First-principles data

We ran N12 on Na2BaSrP2 (P-4m2, #115) and found that its low-frequency dielectric constant is 11.4.

When AlGaN2 (Pmn21) is calculated with SCAN+rVV10, the average volume per atom is 10.8 Å^3/atom.

When cadmium gallium oxide (Imma) is calculated with GFN1-xTB (tight binding), the average volume per atom is 11.9 Å^3/atom.

When Ag2Al2TeSe3 (Pm) is calculated with DFT-r2SCAN, the density ρ is 4.951 g/cm^3, the mean NN distance is 2.434 angstrom, the lattice parameter a is 6.015 angstrom, the unit-cell edge length b is 4.191 angstrom, the cell parameter along the c axis is 8.438 angstrom and the lattice parameter β (conventional cell) is 90.80 °.

We ran Tersoff (force field) on SiGe (R3) (at 2.5 GPa) and found that its average volume per atom is 19.0 Å^3/atom.

We ran DFT (LDA) on ZnHgSSe (Cc) and found that its directionally averaged hole effective mass (harmonic mean) is 0.096 mₑ, its maximum zone-centre vibrational frequency of the computational cell is 332.6 1/cm and its energy of mixing ΔE<sub>mix</sub> (reference states: Hg<sub>2</sub>SSe and Zn<sub>2</sub>SSe, both in space group I-42d) is 5.156 meV atom⁻¹.

We ran DFT (LDA) on MoAuAl (I4mm) and found that its DOS near E<sub>F</sub> (about ±0.2 eV) is 0.584 states/eV per atom and its ⟨v<sub>F</sub>⟩ is 3.985 10⁵ m/s.

When PuCl3 (P63/m) (+1.5% biaxial strain in the (0001) plane) is calculated with sX-LDA, the magnetic moment per atom is 1.25 Bohr magnetons per atom.

We ran DFT-HSE06 on Ni<sub>6</sub>Ga<sub>4</sub>AlIn (I4/mmm) and found that its average volume per atom is 12.5 Å^3/atom.

We ran WC on Ti3Ir2NiAl3 (P-62m) (+3% biaxial strain in the (0001) plane) and found that its DOS near E<sub>F</sub> (about ±0.2 eV) is 0.514 states/eV per atom.

We ran DFT-HSE06 on AlB2 (P6/mmm) (-0.5% uniaxial strain along [0001]) and found that its average volume per atom is 8.4 Å^3/atom.

We ran DFT-r2SCAN on CuAgZnSiSTe<sub>3</sub> (P1) (+0.8% biaxial strain in the (001) plane) and found that its E<sub>strain</sub> is 0.624 meV atom⁻¹ and its mean in-plane stress σ<sub>∥</sub> (positive = tensile) is 0.486 GPa.